When A-type O₃Y₂(0001) (P3̄m1, trigonal) (t_film = 5.8 Å) is calculated with r2SCAN, the ionization potential (IP) is 6.63 eV. When Te-I(0001) (t_film = 6.0 Å) is calculated with PBEsol, the ionization potential (IP) is 5.40 eV. In experiments on Te (P3121), the ionisation energy is 4.9 eV (sum of gap and electron affinity). We ran PBEsol on rocksalt NSc(110) (t_film = 6.3 Å) and found that its ionization potential (IP) is 3.48 eV. When a freestanding sheet of HfSeTe is calculated with HSE06 (remark: doubtful), the ionization potential (IP) is 5.04 eV. When the (100) surface of MnSeO3 (Pnma) (9.0 Å film) is calculated with r2SCAN (remark: not the ground state), the ionization potential (IP) is 5.81 eV. When AlP₂Sc(112̄0) (P3m1, trigonal) (t_film = 6.0 Å) is calculated with PBEsol, the ionization potential (IP) is 4.90 eV. We ran LDA on a sheet of Pt4Se3S3Te2 (remark: doubtful) and found that its ionization potential (IP) is 5.07 eV. We ran rVV10 on a sheet of GeTiO3 (R-3) (2 layers) and found that its ionization potential (IP) is 5.53 eV. We ran PBE on CuNbO₃(100) (C2/m, monoclinic) (t_film = 10.2 Å) and found that its ionization potential (IP) is 5.49 eV. We ran r2SCAN on MgO₂Zn(110) (P4/mmm, tetragonal) (t_film = 8.5 Å) and found that its ionization potential (IP) is 4.62 eV. We ran LDA on the (101̄1) surface of akimotoite (MgO₃Si) (R3̄, rhombohedral) (t_film = 15.6 Å) and found that its ionization potential (IP) is 5.85 eV. We ran PBEsol on the (11-20) surface of Hg2Mg3S4Se (R3m) (4.1 Å film) and found that its ionization potential (IP) is 5.82 eV. When HfO₂(001) (Pbca, orthorhombic) (t_film = 10.1 Å) is calculated with HSE06@PBE, the ionization potential (IP) is 8.38 eV. We ran HSE06 on the (010) surface of Na3In2CoO6 (C2/m) (14.1 Å film) and found that its ionization potential (IP) is 5.63 eV. When the (001) surface of cassiterite (O₂Sn) (t_film = 6.4 Å) is calculated with PBEsol, the ionization potential (IP) is 6.95 eV. In the lab, O2Sn (P42/mnm) shows an ionisation energy of 7.9 eV. We ran PBEsol on InLa₂O₆Sc(010) (P2₁/c, monoclinic) (t_film = 11.7 Å) and found that its ionization potential (IP) is 5.71 eV.